Calculated properties

formula, symmetry, functional, remark, result
monoclinic InGa4AlNP5, Cm, r²SCAN, -, "harmonic mean of the directional hole effective masses 0.241 mₑ; highest Gamma-point phonon wavenumber of the calculated cell 556.2 cm^-1; E_mix (ref. In5AlNP5 and Ga5AlNP5, both Cm) -42.15 meV per atom"
CdZn2SeTe2, I-4m2, PBEsol, -, harmonic mean of the directional hole effective masses 0.161 mₑ; Hill shear modulus 20.55 GPa; isotropic Young's modulus in the Voigt–Reuss–Hill (VRH) scheme 54.34 GPa; stiffness matrix element C11 84.08 GPa; stiffness matrix element C12 26.64 GPa
LiSrSb, P-6m2, PBEsol, -, harmonic mean of the directional hole effective masses 0.398 mₑ; Hill shear modulus 24.16 GPa; isotropic Young's modulus in the Voigt–Reuss–Hill (VRH) scheme 58.70 GPa; stiffness matrix element C11 80.29 GPa; stiffness matrix element C12 19.69 GPa
trigonal Sn2As2STe4, P-3m1, LAK, -, harmonic mean of the directional hole effective masses 0.109 mₑ
monoclinic In3AlAsSb3, Cm, TASK, -, harmonic mean of the directional hole effective masses 0.110 mₑ
monoclinic AlYO3, P2_1/m, PBEsol, doubtful: two programs disagree under PBEsol, harmonic mean of the directional hole effective masses 1.337 mₑ
LiTiRhSi, F-43m, rSCAN, doubtful, harmonic mean of the directional hole effective masses 1.069 mₑ
cubic LiNbPtCd, F-43m, rSCAN, -, harmonic mean of the directional hole effective masses 0.277 mₑ
rhombohedral Li2HfWO6, R-3, r²SCAN, -, harmonic mean of the directional hole effective masses 1.878 mₑ
triclinic SiGe3N4O2, P1, BLYP, doubtful, harmonic mean of the directional hole effective masses 2.901 mₑ
orthorhombic CsRbGeBrCl3, Imm2, HISS, -, harmonic mean of the directional hole effective masses 0.203 mₑ; highest Gamma-point phonon wavenumber of the calculated cell 218.6 cm^-1
triclinic Cu2TeI5Br, P1, r²SCAN+rVV10, doubtful, harmonic mean of the directional hole effective masses 0.648 mₑ
monoclinic SrCaBi2F10, C2, r²SCAN, -, harmonic mean of the directional hole effective masses 2.235 mₑ; highest Gamma-point phonon wavenumber of the calculated cell 431.1 cm^-1
trigonal HfZrPtS6, P3m1, r²SCAN+D3(BJ), -, harmonic mean of the directional hole effective masses 1.035 mₑ
trigonal Na2CdSTe, P3m1, r²SCAN, -, harmonic mean of the directional hole effective masses 0.390 mₑ
tetragonal RbMgH2F, P4/mmm, WC, -, harmonic mean of the directional hole effective masses 0.598 mₑ; Hill shear modulus 35.79 GPa; isotropic Young's modulus in the Voigt–Reuss–Hill (VRH) scheme 84.05 GPa; stiffness matrix element C11 74.59 GPa; stiffness matrix element C12 20.67 GPa
tetragonal ZrTiPt2Si2, P-4m2, LDA, -, harmonic mean of the directional hole effective masses 0.623 mₑ; Hill shear modulus 72.69 GPa; isotropic Young's modulus in the Voigt–Reuss–Hill (VRH) scheme 192.3 GPa; stiffness matrix element C11 290.2 GPa; stiffness matrix element C12 106.7 GPa
cubic Ca2AuP, Fm-3m, r²SCAN, -, harmonic mean of the directional hole effective masses 0.106 mₑ
GaVO4, Cmcm, LDA, -, harmonic mean of the directional hole effective masses 1.728 mₑ
In2GaAlSe4, C2, PBEsol, -, "harmonic mean of the directional hole effective masses 0.504 mₑ; Hill shear modulus 7.03 GPa; isotropic Young's modulus in the Voigt–Reuss–Hill (VRH) scheme 19.29 GPa; polycrystalline Poisson's ratio ν (Hill average) 0.372; speed of sound (longitudinal, polycrystalline) 2.635 km s⁻¹"
cubic Ag3NbS4, P-43m, vdW-DF, -, harmonic mean of the directional hole effective masses 0.873 mₑ; Hill shear modulus 8.95 GPa; isotropic Young's modulus in the Voigt–Reuss–Hill (VRH) scheme 23.97 GPa; stiffness matrix element C11 51.08 GPa; stiffness matrix element C12 11.90 GPa
monoclinic SrZnAs, C2/m, r²SCAN, -, harmonic mean of the directional hole effective masses 0.651 mₑ
tetragonal YSbO4, I4_1/a, r²SCAN, doubtful, harmonic mean of the directional hole effective masses 4.497 mₑ
Ra2ZnSeO6, Fm-3m, HSE06, doubtful, harmonic mean of the directional hole effective masses 3.739 mₑ
monoclinic Rb2YScSe4, P2/m, PBEsol, -, "harmonic mean of the directional hole effective masses 0.389 mₑ; Hill shear modulus 25.21 GPa; isotropic Young's modulus in the Voigt–Reuss–Hill (VRH) scheme 62.79 GPa; polycrystalline Poisson's ratio ν (Hill average) 0.245; speed of sound (longitudinal, polycrystalline) 4.038 km s⁻¹"
triclinic Sc2SnSi3O11, P1, rVV10, doubtful, harmonic mean of the directional hole effective masses 5.162 mₑ
monoclinic NaCP, Cc, PBEsol+D3(BJ), -, harmonic mean of the directional hole effective masses 1.343 mₑ
tetragonal Ge3Si11, I-4m2, PBEsol, -, harmonic mean of the directional hole effective masses 0.196 mₑ; Hill shear modulus 59.58 GPa; isotropic Young's modulus in the Voigt–Reuss–Hill (VRH) scheme 145.9 GPa; stiffness matrix element C11 176.0 GPa; stiffness matrix element C12 31.60 GPa
rhombohedral LiCaSeCl, R3m, r²SCAN, doubtful, harmonic mean of the directional hole effective masses 2.537 mₑ
Ta3VO10, P1, PBEsol, -, "harmonic mean of the directional hole effective masses 3.945 mₑ; Hill shear modulus 68.29 GPa; isotropic Young's modulus in the Voigt–Reuss–Hill (VRH) scheme 173.5 GPa; highest Gamma-point phonon wavenumber of the calculated cell 945.2 cm^-1; E_mix (ref. Ta2O5 and V2O5, both C2/c) 17.52 meV per atom; polycrystalline Poisson's ratio ν (Hill average) 0.270"
rhombohedral HgSc4As4S, R3m, r²SCAN+D3(BJ), -, harmonic mean of the directional hole effective masses 2.042 mₑ
Hg3MoN4, Pmn21, LDA, -, harmonic mean of the directional hole effective masses 1.204 mₑ